Within PBEsol, the (101) facet of BaRh₂Ge₂ (#139) (film 7.9 angstroms in thickness) is found to have a mean density of states in a window of roughly ±0.2 eV centred on EF of 0.685 states/eV per atom. The (11-20) facet of TaMoN₂ (#187) (film 7.2 angstroms in thickness) was studied in r2SCAN, where its mean density of states in a window of roughly ±0.2 eV centred on EF equals 0.531 states/eV per atom. Within HSE06, NiCuTe (#129) is found to have a mean density of states in a window of roughly ±0.2 eV centred on EF of 0.331 states/eV per atom. The (110) facet of Ir₅CuAl₄ (#123) (film 8.4 angstroms in thickness) was studied in HSE06, where its mean density of states in a window of roughly ±0.2 eV centred on EF equals 0.393 states/eV per atom. Ti5CuAl4 (P4/mmm) was studied in MS-B86bl, where its mean density of states in a window of roughly ±0.2 eV centred on EF equals 0.805 states/eV per atom. Within MS-PBEl, the (110) facet of YScPd₂ (#123) (film 9.5 angstroms in thickness) (remark: doubtful) is found to have a mean density of states in a window of roughly ±0.2 eV centred on EF of 0.638 states/eV per atom. The (110) facet of Ir₂PdGa₃ (#123) (film 4.1 angstroms in thickness) was studied in r2SCAN, where its mean density of states in a window of roughly ±0.2 eV centred on EF equals 0.813 states/eV per atom. The (010) facet of WRuCu₂Al₆ (#38) (film 8.5 angstroms in thickness) was studied in r2SCAN, where its mean density of states in a window of roughly ±0.2 eV centred on EF equals 0.409 states/eV per atom. The (100) facet of PdAg₄Sn (#12) (film 8.6 angstroms in thickness) was studied in r2SCAN, where its mean density of states in a window of roughly ±0.2 eV centred on EF equals 0.228 states/eV per atom. Within rev-vdW-DF2, the (10-10) surface of Mg2Rh (P-62m) (12.9 Å film) is found to have a mean density of states in a window of roughly ±0.2 eV centred on EF of 0.345 states/eV per atom. The (110) surface of HfAu5 (C2/m) (14.4 Å film) was studied in TM, where its mean density of states in a window of roughly ±0.2 eV centred on EF equals 0.426 states/eV per atom. Within PBEsol, the (110) facet of V₃Mo (#63) (film 9.8 angstroms in thickness) is found to have a mean density of states in a window of roughly ±0.2 eV centred on EF of 1.352 states/eV per atom. The (10-10) surface of Ti2CSb (P63/mmc) (8.3 Å film) was studied in r2SCAN, where its mean density of states in a window of roughly ±0.2 eV centred on EF equals 0.936 states/eV per atom. Within HSE06, the (10-10) facet of Ta₂AlC MAX phase (film 13.3 angstroms in thickness) is found to have a mean density of states in a window of roughly ±0.2 eV centred on EF of 0.339 states/eV per atom. A (110) surface slab of LaCu₂ (roughly 13 Å in thickness, outermost Cu sites occupied by Ge) was studied in PBEsol, where its mean density of states in a window of roughly ±0.2 eV centred on EF equals 0.715 states/eV per atom. Within r2SCAN, the (100) facet of Sr₂SnSb₂ (#127) (film 4.1 angstroms in thickness) is found to have a mean density of states in a window of roughly ±0.2 eV centred on EF of 1.262 states/eV per atom. Within LDA, the (110) facet of BaAg₃Sb₂ (#12) (film 13.2 angstroms in thickness) is found to have a mean density of states in a window of roughly ±0.2 eV centred on EF of 0.218 states/eV per atom. Within PBEsol, a (110) film of Ni2CuSb (about 10 Å thick) is found to have a mean density of states in a window of roughly ±0.2 eV centred on EF of 0.611 states/eV per atom. Within r2SCAN, the (100) surface of CaTaIr (P4/nmm) (4.5 Å film) is found to have a mean density of states in a window of roughly ±0.2 eV centred on EF of 1.071 states/eV per atom. The (110) facet of HfTi₂V₂N₅ (#139) (film 8.5 angstroms in thickness) was studied in r2SCAN, where its mean density of states in a window of roughly ±0.2 eV centred on EF equals 0.516 states/eV per atom. The (110) facet of Ti₃RuPd₄ (#123) (film 4.5 angstroms in thickness) was studied in r2SCAN, where its mean density of states in a window of roughly ±0.2 eV centred on EF equals 0.741 states/eV per atom. Within r2SCAN, the (100) surface of Sr2Pd (I4/mcm) (7.4 Å film) is found to have a mean density of states in a window of roughly ±0.2 eV centred on EF of 0.475 states/eV per atom. Within PBEsol, ErAuSn (#186) is found to have a mean density of states in a window of roughly ±0.2 eV centred on EF of 2.708 states/eV per atom, a spin polarization near EF of -89.44 % and a largest local spin magnetic moment μ_spin of 2.537 μ_B. Within PBEsol, the (001) facet of Rh₄Ni (#71) (film 13.2 angstroms in thickness) is found to have a mean density of states in a window of roughly ±0.2 eV centred on EF of 1.746 states/eV per atom.